Calculated properties

Calculations on 2H-MoSe2 (P63/mmc) with Cl on 1.56% of the Se sites (5.0×10²⁰ cm⁻³) (bulk layered crystal, periodic array of neutral dopants, at the undoped r2SCAN+rVV10 lattice, site symmetry 3m) with r2SCAN+rVV10 (remark: not checked against measurements; another form is close in energy, and other methods may prefer it) yield a mean Cl nearest-neighbour bond length of 2.500 angstrom, a Cl off-center displacement of 0.06 angstrom and a mean radius R1 of the replaced atom's first coordination shell in the dopant-free host of 2.530 angstrom.